[r²SCAN+rVV10] Ge2Nb5S10 (Cmcm): mass per unit volume = 4.72 g/cm^3, energy above the convex hull of competing phases = 9 meV/atom, cohesion energy = 5.39 eV/atom, total density of states (TDOS) at E_F = 0.20 per eV per atom
[r2SCAN] K2Pb2O3 (I213): mass per unit volume = 5.95 g/cm^3, energy above the convex hull of competing phases = -54 meV/atom, cohesion energy = 3.67 eV/atom; vs lab value: density 5.98 g/cm³ (cubic)